dissociation of adsorbed cyclo[CH2CH2CH2CH2CHCH] into cyclo[CH2CH2CH2CHCHCH]* and H* on Co(0001) by harmonic transition-state theory on RPBE//rev-vdW-DF2 (remark: the reactant is unbound in this method, so this means little) → 200 °C forward rate constant, log10(k/s⁻¹) 10.1, 300 °C forward rate constant, log10(k/s⁻¹) 10.6, 400 °C forward rate constant, log10(k/s⁻¹) 11.0
pristine Ir(111), Cl atom (bonded to 3 Ir of the surface) of reacted InCl3 (split into Cl2In (on Ir) and Cl (on Ir)), surface coverage 0.98 nm⁻² by PBEsol ΔSCF on r2SCAN+rVV10 geometries (remark: its lab check passed, but had no case like this; other products may be lower) → Cl 2p3/2 binding energy (referenced to the Fermi level, calibrated to one measured line) 198.87 eV
[AlMe2Cl]2 adsorbed on α-cristobalite SiO2(101) with 4.9 single silanols per nm², molecular adsorbate, areal density 0.61 nm⁻² by r2SCAN+rVV10 (remark: this method missed its lab check; partly dissociated, with a bond stretched by over 18%) → adsorption energy E_ads (negative = exothermic) -0.97 eV
In-Ga-Zn oxide (amorphous, 2:3:1 metal atomic ratio), O atom (neighbours Ga at 1.83 Å (which has 4 O), Ga at 1.94 Å (5 O), Zn at 2.25 Å (5 O), In at 2.38 Å (6 O); 2.39 Å from the defect) at an O vacancy (charge +2; the missing O was bonded to 2 Ga and 1 Zn; nearest metals Zn at 1.6 Å, Ga at 2.4 Å, Ga at 2.7 Å, Zn at 3.5 Å and Ga at 3.5 Å) by HSE06 ΔSCF on r2SCAN geometries (remark: not checked against measurements; a learned potential made the glass; without the cell's charged background, about 0.2 eV higher per unit of positive charge) → ΔBE(O 1s) relative to the O mean in the defect-free film 0.12 eV
a-InGaZnO4, O atom (of a hydroxyl; neighbours Zn at 2.00 Å (which has 4 O), Zn at 2.03 Å (4 O), Zn at 2.04 Å (4 O); H at 0.978 Å; 0.98 Å from the defect) at interstitial H (charge +1; as a hydroxyl; nearest metals Zn at 2.3 Å, Zn at 2.6 Å, Zn at 2.6 Å, Zn at 2.7 Å and Ga at 2.8 Å), broadening width 1 eV, energies corrected to reproduce the experimental peak in ZnO by r2SCAN with half a core hole (remark: not checked against measurements; a learned potential made the glass) → cross section at the 1st of 2 maxima in the O K-edge NEXAFS spectrum 1.32 Mb, absolute height of the 2nd of 2 peaks in the oxygen K-edge absorption spectrum 1.23 Mb
gas-phase dissociative electron attachment e⁻ + InCl2(NMe2) → InCl(NMe2)⁻ + Cl by r2SCAN-D4//ωB97X-D3(BJ) (remark: not checked against measurements) → thermochemical onset at 0 K 1.18 eV
missing W atom in an unsupported single layer of 2H-WSe2 under an in-plane biaxial tensile strain of 4% by HSE06 hybrid DFT (remark: the spin is unsure; such sites, shapes and spins missed their lab check) → total spin moment, charge state +1 1 μB, total spin moment, charge state -2 2 μB
bare Ru(0001) surface, reaction [C5H6O2]H* + Hf(OtBu)4 → [C5H6O2]Hf(OtBu)3* + tBuOH (Hf(OtBu)4 = tetrakis(tert-butoxo)hafnium) at a full inhibitor layer of acetylacetone (enol) (bound by Hacac → C5H7O2* + ½ H2; 2.5 per nm²), less one molecule per cell,, A = 1.57 nm² per cell by r2SCAN+rVV10 (remark: an unconfirmed saddle) → shorter active H-O distance in the transition state 1.03 Å, larger reactive H-O separation at the transition state 1.50 Å, shorter active Hf-O distance in the transition state 2.15 Å, larger reactive Hf-O separation at the transition state 2.97 Å
reaction step Ta(NH)Br4(ad) → Ta(HBr)NBr3(ad) over ε-TaN(10-11) with nitrogen termination by RPBE//rev-vdW-DF2 (remark: this method puts whole depositions too far uphill) → energy of reaction with all species adsorbed separately 1.41 eV
beta-silicon nitride (P63/m, No. 176), C_Si-B_Si complex, charge 0, spin 1/2, about C1 symmetry, nucleus: C with 3 N at 1.34 to 1.44 Å, part of the defect, 2.57 Å from the atom with the most spin by PBEsol on HSE06 geometries → isotropic HFCC for ¹³C 0.07 MHz, b(¹³C) (where A∥ = a + 2b) 0.68 MHz, net spin within the atom's Voronoi cell -0.001 electrons
bare Mo(110) surface, reaction MoO2Cl2 → MoO2Cl2* (between the inhibitors) at a full inhibitor layer of hexafluoroacetylacetone (enol) (bound by Hhfac → C5HO2F6* + ½ H2; 2.6 per nm²), surface cell area 1.54 nm², p = 10 Pa by transition-state theory on optB88-vdW//r2SCAN+rVV10 (remark: not checked against measurements; from a constrained structure, not a true saddle; the inhibitors move aside, over an unknown barrier; the top may be a constrained point on the way into the layer; with estimated vibrations) → log10 of the net rate per site in s⁻¹ at 250 °C, ignoring competing reactions -8.5, log10 of the net rate per site in s⁻¹ at 400 °C, ignoring competing reactions -6.7, log10 of the net rate per site in s⁻¹ at 550 °C, ignoring competing reactions -5.5
the reaction CH2OH* → HCHO* + H* on Si-terminated Mo3Si(110) by rev-vdW-DF2 → transition-state O–H bond length for the bond being broken 1.44 Å, absolute value of the transition-state imaginary frequency, frozen slab 1270 cm^-1, q_ads(TS), net Bader charge -1.07 e, zero-point energy correction to the forward activation energy -0.22 eV
YRh2Ge2 (I4/mmm), r2SCAN structure by HSE06 + Boltzmann transport with a constant relaxation time (remark: the same calculation in r2SCAN missed its lab check on Hall coefficients for a constant mean free path; a component's sign depends on the scattering that is assumed) → low-field Hall coefficient R0 for H ∥ a at T = 295 K 6.79 ×10⁻¹⁰ m³/C, 295 K low-field ordinary Hall coefficient (B along c, electrons negative, holes positive) 6.18 ×10⁻¹⁰ m³/C, ordinary RH at 295 K (low-field limit, directional average, negative if electron-like) 6.59 ×10⁻¹⁰ m³/C
boron arsenide (BAs) (F-43m, No. 216), 1/6[11-2](111) slip, glide-type plane, not shuffle by LDA on r2SCAN geometries (remark: not checked against measurements) → γus (normal relaxation only) 2448 mJ/m², generalized stacking fault energy (GSFE) at the end of the slip path, relaxed only normal to the fault plane 30.2 mJ/m²
diamond cubic Si (Fd-3m), Sn on Si's site next to interstitial Fe, charge +1, spin 3/2, about C2v symmetry, nucleus: Si with 4 Si at 2.35 to 2.36 Å, 4.55 Å from the atom with the most spin, mean of 2 alike by HSE06 hybrid DFT → net spin within the atom's Voronoi cell 0.005 electrons, s-orbital spin population in the atom's PAW sphere 0.001 electrons, atomic p spin population ρp (PAW sphere) 0.003 electrons
zinc-blende GaAs (F-43m), P on Ga's site, charge +2, no free-carrier scattering, 1e20 defects/cm³ by r2SCAN + T-matrix and Boltzmann transport (remark: this method missed its lab check on dopants that give free carriers; the defect's scattering is probably a little low) → mode-averaged phonon-defect scattering rate at ν = 0.5 THz 0.0075 ns⁻¹, mode-averaged phonon-defect scattering rate at ν = 1 THz 0.13 ns⁻¹, mode-averaged phonon-defect scattering rate at ν = 1.5 THz 1.1 ns⁻¹, mode-averaged phonon-defect scattering rate at ν = 2 THz 14 ns⁻¹, mode-averaged phonon-defect scattering rate at ν = 3 THz 57 ns⁻¹, mode-averaged phonon-defect scattering rate at ν = 4 THz 5.0 ns⁻¹
CCHCHCHCCC on Al/Ni-terminated NiAl(110) by rev-vdW-DF2 → minimum adsorbate–surface C–Ni distance 1.93 Å, minimum adsorbate–surface C–Al distance 2.09 Å, d_max(C-C) within the adsorbate 1.42 Å
perovskite-type SrTiO3 in which tin replaces 3 of the titanium atoms in 8 formula units, single stress-free SQS cell, P1 by r2SCAN+rVV10 (remark: not checked against measurements) → O-projected weight of the valence band edge 0.98, Ti character of the CBM 0.93, O character of the CBM 0.05
Gd-doped wurtzite GaN with Gd on 8.33% of cation sites, fully relaxed, one Ga44Gd4N48 SQS, lowest unconstrained polarization switching pathway found for 48 f.u. by HSE06 on r2SCAN+rVV10 geometries (remark: not checked against measurements) → ferroelectric switching energy barrier 90.2 meV per formula unit
graphite (0001) substrate, one impact of a neutral 30 eV Ar atom, incident along the normal, on a line that passes 0.08 Å from C at the top and 1.36 Å from C at the top, slab at 0 K, at the moment of the greatest force on the projectile by r2SCAN molecular dynamics (remark: one trajectory, not a mean) → F_net on the projectile 26.5 eV/Å, distance between the projectile and the nearest C atom 1.45 Å, depth z of the projectile (z = 0 at the topmost host atom, z > 0 below) -1.11 Å, Ek(projectile) 9.38 eV
unsupported (111) nanosheet comprising 5 cationic layers of orthorhombic Pbcn-HfO2, orientation given for a 4.9 × 5.7 × 5.2 Å bulk cell, top and bottom each with 2 × (O exchanged for 2 F) per 48 Å² by one-shot HSE06 on r2SCAN+rVV10 orbitals and geometries (remark: not checked against measurements; the k-mesh can miss a band edge) → average bulk-based EA of the two surfaces 3.34 eV
aluminum phosphide (AlP) (F-43m, No. 216), Ge_P at the ISF on the (111) plane, q = -1 by HSE06 on r2SCAN geometries (VASP) (remark: not checked against measurements; uncertain by about 0.005 eV from the potential step across the fault) → dopant segregation energy at the site closest to the fault plane, taken from the side of the polar fault with the lower dopant energy, negative values meaning segregation is favored 0.009 eV, dopant segregation energy at the most favorable site near the fault, taken from the side of the polar fault with the lower dopant energy, negative values meaning segregation is favored -0.011 eV
interstitial oxygen in amorphous indium gallium oxide (In:Ga = 1:5), at a site where it rests at charge 0 as a peroxide ion, with O bonded to Ga at 1.94 Å, Ga at 1.95 Å, and O bonded to Ga at 1.94 Å by DD-PBE0 (remark: a learned potential made the glass; not checked against measurements, and a related check on crystals missed; one site in one model; includes a lasting rearrangement of the glass) → (0/2−) CTL below the CBM 1.73 eV, (0/2−) CTL above the VBM 2.25 eV
porous OSG low-k dielectric (SiCOH) with Si:CH3 = 3:2 (represented by Si27C18O45H54), reaction Si-CH3 + HF → Si-F + CH4 of one molecule with one Si-CH3 bond, before the molecule arrives at one representative 1.84 Å Si–C bond, attacked Si coordinated by 3 O and 1 C, leaving C by 3 H and 1 Si at 110°, 111° and 112° to that bond by r2SCAN+rVV10 (remark: the glass is a bond-switching model) → q_Bader(attacked Si) 3.16 e, net Bader charge on the departing C -0.76 e
aqueous cleavage of the B-O bond of [B(OH)F2-OSiH3]⁻ (a cluster model of borosilicate glass) by acid hydrolysis with H3O⁺, extra explicit H2O: 3, etchant: 1 mol/L, mechanism: dissociative by ωB97M-V/C-PCM//B3LYP-D4 (remark: this method missed its lab check; no saddle was found, so a constrained structure stands in for it) → Gibbs energy at 25 °C of the second transition state, where the boron–oxygen bond forms, referenced to infinitely separated reactants 35.1 kJ/mol
P2(ads) on TaSi2(10-12) with Si termination by RPBE//rev-vdW-DF2 (remark: the same calculation in rev-vdW-DF2 missed its lab check; the surface itself rearranges) → formation energy w.r.t. PH3(g) + H2(g) -1.91 eV
the reactant complex of the gas-phase protolysis TiCl4 + HN(CH3)2 → Ti(N(CH3)2)Cl3 + HCl, singlet by ωB97X-D3(BJ) → Ti–Cl separation for the bond that undergoes scission in the reaction 2.20 Å, Mayer bond index of the Ti-Cl bond that the reaction cleaves 1.10, H–N separation for the bond that undergoes scission in the reaction 1.02 Å, Mayer bond index of the H-N bond that the reaction cleaves 0.94, Ti–N separation for the bond created by the reaction 2.30 Å, bond order (Mayer) of the Ti–N bond formed on going from reactants to products 0.42
titanium diboride (TiB2) (P6/mmm, No. 191), Si_B by r2SCAN meta-GGA → q_Bader(Si) 1.08 e, local magnetic moment on Si 0.0 μB, V_rel 9.2 Å3, d_min(Si-B) 1.90 Å, d_min(Si-Ti) 2.44 Å
180° domain wall on the (10-10) plane in wurtzite LiI, IDB* zigzag inversion domain boundary, +3% biaxial strain perpendicular to the c axis by GGA-PBEsol (remark: not checked against measurements) → domain wall formation energy (DWE) 15.7 mJ/m², domain-wall motion barrier per unit wall area 37.4 mJ/m², polarisation change across the domain wall 39.3 μC cm⁻²
gas-phase dissociative electron attachment e⁻ + Zr(SiH3)(OMe)3 → Zr(OMe)3⁻ + SiH3 by ωB97M-V//ωB97X-D3(BJ) (remark: not checked against measurements) → thermochemical onset at 0 K 2.43 eV
amorphous indium-zinc oxide (1:1 In:Zn), In atom (with a share of the trapped electrons; neighbours O at 2.13, 2.15 and 2.25 Å; nearest metal Zn at 2.82 Å; 5.15 Å from the defect) at an O vacancy holding one H (charge -1; as H on metal; the missing O was bonded to 2 In and 1 Zn; nearest metals In at 1.9 Å, Zn at 2.1 Å, In at 2.2 Å, In at 3.2 Å and Zn at 3.6 Å) by LAK ΔSCF on r2SCAN geometries (remark: not checked against measurements; a learned potential made the glass; the structure isn't a minimum in HSE06; it may ionize in a larger cell; metals trap two of the electrons, and in HSE06 such forms are almost never as stable as charge +1; without the cell's charged background, about 0.2 eV higher per unit of positive charge) → ΔBE(In 3d) relative to the In mean in the defect-free film -0.59 eV
wz-CoO(0001) with 5.7 bridging OH nm⁻², as a model of the native oxide on cobalt, reaction Ru(tmm)(CO)3 → Ru(tmm)(CO)2* + CO (Ru(tmm)(CO)3 = tricarbonyl(trimethylenemethane)ruthenium) at a full inhibitor layer of acetylacetone (enol) (bound by Hacac + OH* → C5H7O2* + H2O; 2.8 per nm²), less one molecule per cell,, surface cell area 1.40 nm², p = 10 Pa by transition-state theory on rev-vdW-DF2//r2SCAN+rVV10 (remark: not checked against measurements; from a constrained structure, not a true saddle; this method nearly closes the oxide's gap; with estimated vibrations) → log10 of the net rate per site in s⁻¹ at 150 °C, ignoring competing reactions -15.9, log10 of the net rate per site in s⁻¹ at 250 °C, ignoring competing reactions -13.0, log10 of the net rate per site in s⁻¹ at 350 °C, ignoring competing reactions -11.0